[HSE06 ΔSCF on r2SCAN+rVV10 geometries] hydroxyl-covered (0001) face of alpha-Al2O3 bearing 15.3 bridged OH groups per square nanometre, Al atom (bonded to F and 2 C, and to O of the surface) of intact adsorbed AlMe2F, adsorbed at an areal density of 0.73/nm² (remark: its lab check passed, but had no case like this): binding energy offset of the aluminum 2p3/2 photoemission peak from the substrate's own peak = 0.22 eV
[r2SCAN ΔSCF on r2SCAN+rVV10 geometries] pristine RuAl(110), Al atom (bonded to 3 C, and to 2 Ru and Al of the surface) of intact adsorbed AlEt3, adsorbed at an areal density of 1.00/nm² (remark: not checked against measurements): core-level Al 2p3/2 binding-energy shift (relative to Al bonded to 3 C in gaseous AlEt3, after adding the adsorbate-free surface's work function) = -1.90 eV, initial-state part of the Al 2p3/2 shift (relative to Al bonded to 3 C in gaseous AlEt3, after adding the adsorbate-free surface's work function) = 0.78 eV, final-state (screening) part of the Al 2p3/2 shift (relative to Al bonded to 3 C in gaseous AlEt3, after adding the adsorbate-free surface's work function) = -2.68 eV